DFT results

r²SCAN gives Fe<sub>4</sub>BiSb<sub>12</sub> (space group Im-3, No. 204) a highest nuclear quadrupole resonance frequency of antimony of 73.0 MHz.
r²SCAN predicts that TiTaMoRu (space group P4mm, No. 99) has a highest nuclear quadrupole resonance frequency of ruthenium of 18.7 MHz.
r²SCAN predicts that Ba2InReO6 (space group Fm-3m) has a highest nuclear quadrupole resonance frequency of oxygen of 1.27 MHz.
r²SCAN predicts that CoH₆KSr (space group #216) has a highest nuclear quadrupole resonance frequency of hydrogen of 0.052 MHz.
r²SCAN predicts that LiRa<sub>4</sub>Bi<sub>3</sub>O<sub>12</sub> (space group Im-3m, No. 229) has a highest nuclear quadrupole resonance frequency of bismuth of 88.3 MHz.
r2SCAN+U gives AgCu<sub>3</sub>Ni<sub>4</sub>O<sub>12</sub> (space group Im-3, No. 204) a highest nuclear quadrupole resonance frequency of oxygen of 2.16 MHz.
r2SCAN+rVV10 gives Fr<sub>2</sub>NaAcI<sub>6</sub> (space group Fm-3m, No. 225) a highest nuclear quadrupole resonance frequency of iodine of 32.7 MHz.
r²SCAN gives SrYIn (space group I4/mmm, No. 139) a highest nuclear quadrupole resonance frequency of indium of 52.0 MHz.
r²SCAN gives LaCu<sub>3</sub>Ru<sub>4</sub>O<sub>12</sub> (space group Im-3, No. 204) a highest nuclear quadrupole resonance frequency of oxygen of 1.49 MHz.
r2SCAN+rVV10 gives CsLiTcI<sub>6</sub> (space group P312, No. 149) a highest nuclear quadrupole resonance frequency of iodine of 248 MHz.
r²SCAN gives V<sub>2</sub>CrIr<sub>2</sub>CuAl<sub>2</sub> (space group P-4m2, No. 115) a highest nuclear quadrupole resonance frequency of aluminum of 0.931 MHz.
r2SCAN+rVV10 predicts that TlAgThCl<sub>6</sub> (space group P-31c, No. 163) has a highest nuclear quadrupole resonance frequency of thorium of 114 MHz, an electric field gradient V<sub>zz</sub> at Cl of -3.68 ×10²¹ V/m², a (V<sub>xx</sub> − V<sub>yy</sub>)/V<sub>zz</sub> at the Cl site of 0.40, a Cl quadrupolar coupling constant C<sub>Q</sub> (absolute value) of 7.27 MHz and a highest nuclear quadrupole resonance frequency of chlorine of 3.73 MHz.
r²SCAN gives Ba<sub>2</sub>SrRuO<sub>6</sub> (space group Fm-3m, No. 225) a highest nuclear quadrupole resonance frequency of oxygen of 0.550 MHz.
r²SCAN gives K2LaNpO6 (space group Fm-3m) a highest nuclear quadrupole resonance frequency of oxygen of 0.517 MHz.
r2SCAN+U+rVV10 gives Cs<sub>2</sub>NaMoBr<sub>6</sub> (space group Fm-3m, No. 225) a highest nuclear quadrupole resonance frequency of bromine of 91.1 MHz.
r2SCAN+rVV10 predicts that Ag3TiS4 (space group P-43m) has a highest nuclear quadrupole resonance frequency of sulfur of 6.25 MHz.
r2SCAN+rVV10 predicts that Fr<sub>2</sub>LiAmI<sub>6</sub> (space group Fm-3m, No. 225) has a highest nuclear quadrupole resonance frequency of iodine of 74.3 MHz.
r²SCAN gives Sr2ErReO6 (space group Fm-3m) a highest nuclear quadrupole resonance frequency of oxygen of 0.239 MHz.
r2SCAN+rVV10 predicts that Fr<sub>2</sub>CuInCl<sub>6</sub> (space group Fm-3m, No. 225) has a highest nuclear quadrupole resonance frequency of chlorine of 15.3 MHz.
r²SCAN predicts that YScAs<sub>2</sub> (space group R-3m, No. 166) has a highest nuclear quadrupole resonance frequency of arsenic of 0.503 MHz.
r²SCAN gives Ba<sub>2</sub>YHfO<sub>6</sub> (space group Fm-3m, No. 225) a highest nuclear quadrupole resonance frequency of oxygen of 0.728 MHz.
r²SCAN predicts that Ba2RhPaO6 (space group Fm-3m) has a highest nuclear quadrupole resonance frequency of oxygen of 1.06 MHz.
r²SCAN gives Ba<sub>2</sub>MgNiIn<sub>6</sub> (space group R-3m, No. 166) a highest nuclear quadrupole resonance frequency of indium of 33.8 MHz.
r2SCAN+rVV10 predicts that KLi<sub>2</sub>BiCl<sub>6</sub> (space group R-3, No. 148) has a highest nuclear quadrupole resonance frequency of chlorine of 7.62 MHz.